Y2ScAs2 (P4/mbm) / r2SCAN+SOC / density of states N(E) averaged over approximately EF ± 0.4 eV: 0.682 states/eV per atom
intermetallic TiRhCuSn (No. 216) / DFT-PBEsol / lowest zone-center optical phonon frequency (negative if imaginary): 107.5 cm-1
intermetallic MgTaPt2 (No. 123) / DFT-PBEsol / single-crystal elastic constant C13: 129.2 GPa / single-crystal elastic constant C33: 246.9 GPa / single-crystal elastic constant C44: 118.7 GPa / VRH Poisson's ratio: 0.272 / polycrystalline longitudinal elastic wave velocity vl: 4.409 km s⁻¹ / transverse sound velocity vt of the polycrystalline aggregate: 2.467 km s⁻¹
intermetallic Mn5Ir (No. 189) / HISS / calculated energy band gap: 0.0 eV
Ba9In4 (I4/m) / DFT-PBEsol / volume per atom: 43 Å^3/atom
intermetallic CoPtZn2 (No. 225) / DFT-HSE06 (remark: doubtful) / density of states N(E) averaged over approximately EF ± 0.4 eV: 0.318 states/eV per atom
SrBe2PAs (I4mm), (100) surface, 7.4 Å film / DFT-r2SCAN / mean NN distance: 2.351 Å / minimum nearest-neighbour distance: 2.119 Å
Ga3As2Sb (No. 146), neutral Sb self-interstitial, 24 atoms per supercell, pure elements as reference / mBEEF (remark: doubtful: it includes the strain energy of another functional's geometry) / defect formation energy: 3.6 eV
UCuO4 (uranium copper oxide) (No. 14) / MACE-MPA-0 (machine-learned potential) / ΔHf: -2.4 eV per atom
intermetallic NpAl2 (No. 227), Sr-on-Np substitution, doped with 25% strontium / DFT-PBEsol / density of states N(E) averaged over approximately EF ± 0.4 eV: 1.664 states/eV per atom / spin polarisation near the Fermi level: 67.98 % / total spin magnetic moment of the cell: 12.75 Bohr magnetons / maximum local spin moment: 3.725 Bohr magnetons
FeSeO3F (No. 14), N-on-O substitution (site 1 of 3), sublattice concentration 1/24 / r2SCAN+rVV10 (remark: not the ground state; doubtful: it includes the strain energy of another functional's geometry) / energy of substitution: 4.1 eV
La2Rh3Co2B4 (lanthanum rhodium cobalt boride) (No. 69), neutral Rh-on-La antisite defect, 33-atom simulation cell / DFT-r2SCAN / density of states N(E) averaged over approximately EF ± 0.4 eV: 0.328 states/eV per atom
HgZn2S3 (mercury zinc sulfide) (No. 4) / HISS / calculated energy band gap: 2.3 eV
ordered Sn0.75Si0.25O2 (No. 71), Bi-on-Sn substitution (site 1 of 2), sublattice concentration 1/9 / DFT-HSE06 (remark: doubtful) / calculated widest band gap in the vicinity of the Fermi level: 1.343 eV
EuAuAs (P63/mmc), (11-20) surface, 8.8 Å film / DFT-PBEsol / γ_surf: 1.0 J m⁻²
intermetallic Ti2Co2Pd (No. 127), (101) surface plane, 9.3-Å-thick slab / MS-B86bl / density of states N(E) averaged over approximately EF ± 0.2 eV: 0.909 states/eV per atom
YBiNb2O8 (yttrium bismuth niobium oxide) (No. 82) / DFT-r2SCAN / ΔHf: -2.9 eV per atom
Cs2NH5 (No. 8), neutral H monovacancy (site 1 of 4), 32-atom simulation cell / DFT-PBEsol / total spin magnetic moment of the cell: 1 Bohr magnetons / maximum local spin moment: 0.019 Bohr magnetons
tin(II) oxalate (No. 15), Ge-on-Sn substitution, sublattice concentration 1/6 / r2SCAN+rVV10 / lattice constant a: 10.26 Å / b-axis lattice constant: 5.400 Å / c-axis lattice parameter: 8.186 Å / average distance from the dopant site to its 4 nearest neighbors: 2.125 Å / relative change in mean atomic volume: -0.424 %
MgCdSn2O6 (magnesium cadmium tin oxide) (No. 146) / DFT-r2SCAN / average electron effective mass: 0.26 m₀
intermetallic LaAg4Al2 (No. 139) / r2SCAN+SOC (remark: doubtful: it includes the strain energy of another functional's geometry) / ΔHf: -0.3 eV per atom
ordered WS1.5Se0.5 (No. 156) / HSE06@PBE / calculated widest band gap in the vicinity of the Fermi level: 1.378 eV / calculated E_gap (HOMO-LUMO): 1.378 eV
SrCuO2 (strontium copper oxide) (No. 63), F-on-O substitution (3-fold site), sublattice concentration 1/16 / DFT-HSE06 / density of states N(E) averaged over approximately EF ± 0.4 eV: 0.153 states/eV per atom
intermetallic TaW4Ir5 (No. 123) / DFT-r2SCAN / lattice constant a: 2.776 Å / c-axis lattice parameter: 19.54 Å / density: 20.70 g/cm³ / mean NN distance: 2.744 Å / minimum nearest-neighbour distance: 2.726 Å
intermetallic Hf2Zr3Al (No. 38) / PET-OMAD-S (machine-learned potential) / arithmetic mean of the Voigt and Reuss shear moduli: 49.27 GPa / isotropic Young's modulus in the Voigt–Reuss–Hill (VRH) scheme: 126.7 GPa / max. Γ phonon freq. (computed cell): 257.4 cm-1 / alloy formation enthalpy from the P-62m parent compounds Hf5Al and Zr5Al: -6.179 meV/atom / VRH Poisson's ratio: 0.285 / polycrystalline longitudinal elastic wave velocity vl: 4.350 km s⁻¹
Cs2ZrCl4Br2 (C2/m), (110) surface, 12.7 Å film / DFT-r2SCAN / ionization potential (IP): 6.3 eV
LiFeO3 (lithium iron oxide) (No. 148), neutral H interstitial, 40-atom simulation cell / LAK / total spin magnetic moment of the cell: 1 Bohr magnetons / maximum local spin moment: 2.674 Bohr magnetons
intermetallic Sc3CoCu2 (No. 65), W-on-Sc substitution (8-fold site), doped with 16.7% tungsten / MN15-L / density of states N(E) averaged over approximately EF ± 0.4 eV: 0.601 states/eV per atom / spin polarisation near the Fermi level: -15.55 % / total spin magnetic moment of the cell: 0.973 Bohr magnetons / maximum local spin moment: 1.688 Bohr magnetons
intermetallic BaSn3 (No. 139) / DFT-PBEsol / single-crystal elastic constant C33: 67.12 GPa / single-crystal elastic constant C44: 27.91 GPa / VRH Poisson's ratio: 0.241 / polycrystalline longitudinal elastic wave velocity vl: 3.327 km s⁻¹ / transverse sound velocity vt of the polycrystalline aggregate: 1.943 km s⁻¹ / Debye characteristic temperature from elastic data: 206.0 K
cubic elpasolite Cs2KInCl6 / rMS-RPBEl / calculated widest band gap in the vicinity of the Fermi level: 4.283 eV / calculated E_gap (HOMO-LUMO): 4.283 eV
Hf6InN (R-3), (11-20) surface, 12.6 Å film / DFT (LDA) / density of states N(E) averaged over approximately EF ± 0.2 eV: 0.974 states/eV per atom
HfSnPtS6 (P3m1), neutral S vacancy (site 1 of 6), 36-atom cell / N12-SX / calculated widest band gap in the vicinity of the Fermi level: 0.924 eV / calculated E_gap (HOMO-LUMO): 0.924 eV